Calculated properties

1. orthorhombic Ba₃Ga₃Si (Imm2): DFT (r2SCAN) Ba 5p PDOS per atom integrated over occupied states 6.0, barium 5p band centre (filled states only, Fermi level at zero) -13.87 eV, Ga 4s PDOS per atom integrated over occupied states 1.3, gallium 4s band centre (filled states only, Fermi level at zero) -5.85 eV, Ga 4p PDOS per atom integrated over occupied states 2.8, gallium 4p band centre (filled states only, Fermi level at zero) -1.71 eV
2. cubic Li₄MnH₆ (Im3̄m): DFT (r2SCAN) Mn–H nearest-neighbor distance 1.65 angstrom, Li–H nearest-neighbor distance 2.08 angstrom
3. monoclinic C₁₀H₉NO (P2₁): r²SCAN+rVV10 C–H nearest-neighbor distance 1.08 angstrom, C–N nearest-neighbor distance 1.16 angstrom, C–O nearest-neighbor distance 1.22 angstrom, first-neighbor distance r(C–C) 1.39 angstrom
4. orthorhombic MnSnSb (Fmmm): DFT (r2SCAN) electric field gradient V_zz at Mn -0.73 ×10²¹ V/m², asymmetry parameter of the electric field gradient at Mn 0.02, magnitude of the Mn quadrupole coupling constant 5.79 MHz, frequency of the uppermost Mn NQR line 1.74 MHz, electric field gradient V_zz at Sn -14.1 ×10²¹ V/m², asymmetry parameter of the electric field gradient at Sn 0.10
5. orthorhombic ZnGa₂Sn (Cmcm): DFT (r2SCAN) E_f 0.15 eV atom⁻¹
6. monoclinic SrAlSbO₅ (C2/c): DFT (r2SCAN) 11 component of the elastic stiffness tensor in Voigt notation 194 GPa, 12 component of the elastic stiffness tensor in Voigt notation 72.6 GPa, 13 component of the elastic stiffness tensor in Voigt notation 75.3 GPa, 22 component of the elastic stiffness tensor in Voigt notation 299 GPa, 23 component of the elastic stiffness tensor in Voigt notation 90.4 GPa, 33 component of the elastic stiffness tensor in Voigt notation 234 GPa
7. InAlP2S8 (P222): r²SCAN+rVV10 (remark: elastically unstable) 44 component of the elastic stiffness tensor in Voigt notation 1.4 GPa, 55 component of the elastic stiffness tensor in Voigt notation 6.3 GPa, 66 component of the elastic stiffness tensor in Voigt notation -0.8 GPa
8. tetragonal Ag₄ZnGa₄ (I4/mmm): DFT (r2SCAN) Ag–Zn nearest-neighbor distance 2.84 angstrom, first-neighbor distance r(Ga–Ga) 2.85 angstrom
9. monoclinic CrSb(PO₄)₂ (P2₁/m): r²SCAN+U average Bader volume per Cr atom 8.1 Å³, average Bader volume per Sb atom 17.4 Å³, average Bader volume per P atom 2.8 Å³, average Bader volume per O atom 14.4 Å³
10. C8H12O2 (P-1): r²SCAN+rVV10 shifted to the HSE06 gap refractive index at 589 nm in a direction 48° from the b axis 1.57, refractive index n for 589 nm light polarised at 34° to the c axis 1.62, index of refraction at 589 nm along a principal axis tilted 20° from a 1.64
11. triclinic CuSeF₆ (P1̄): hybrid DFT (HSE06) calculated energy gap 2.87 eV
12. rhombohedral Tm₆SeO₁₂ (R3̄): r²SCAN shifted to the HSE06 gap n_o(589 nm) 1.97, index of refraction along c at a wavelength of 589 nm 1.96
13. monoclinic Ti₄PS₅ (C2/m): DFT (r2SCAN) ε_2 at 0.5 eV excluding the intraband (Drude) term 19, ε_2 at 0.75 eV excluding the intraband (Drude) term 19, ε_2 at 1 eV excluding the intraband (Drude) term 17, ε_2 at 1.25 eV excluding the intraband (Drude) term 13, ε_2 at 1.5 eV excluding the intraband (Drude) term 12, ε_2 at 2 eV excluding the intraband (Drude) term 9.5
14. tetragonal BaHfN₂ (P4/nmm): r²SCAN shifted to the HSE06 gap static refractive index n(0) 2.49, electronic dielectric constant 6.19, index of refraction n for 589 nm light 2.69, optical anisotropy Δn in the long-wavelength limit 0.112, birefringence (λ = 589 nm) 0.065, lowest photon energy with direct absorption coefficient α_dir ≥ 1 μm⁻¹ 2.33 eV
15. monoclinic CrAu₅ (C2/m): DFT (r2SCAN) average Bader volume per Cr atom 11.4 Å³, average Bader volume per Au atom 18.4 Å³
16. Sc4RuPd2In (R-3m): DFT (r2SCAN) reflection dip wavelength λ_dip 610 nm, dip reflectance 39 %